Task: estimate the B3LYP-D4/C-PCM with 12 explicit outer waters result for aqueous [Zn(C5H8NO2)(H2O)4]⁺ (octahedral, singlet, ligand bound by 1 amine N and 1 carboxyl O; ligand, in any protonation state: L-prolinate).
Answer: ⟨r(Zn–O_carboxyl)⟩ 2.109 Å, average Zn–N(amine) bond length 2.139 Å, mean bond length ⟨Zn–O<sub>w</sub>⟩ 2.160 Å, number of hydrogen bonds accepted from the solute by outer-shell water molecules 9 and number of H-bonds accepted by the solute from the outer waters 5

Q: What does B3LYP-D4/C-PCM with 12 explicit outer waters give for aqueous [Zn(C8H4O4)(H2O)5] (octahedral, singlet, ligand bound by 1 carboxyl O; ligand, in any protonation state: phthalate)?
A: The ⟨r(Zn–O_carboxyl)⟩ is 2.071 Å, the mean bond length ⟨Zn–O<sub>w</sub>⟩ is 2.147 Å, the number of hydrogen bonds accepted from the solute by outer-shell water molecules is 7 and the number of H-bonds accepted by the solute from the outer waters is 7.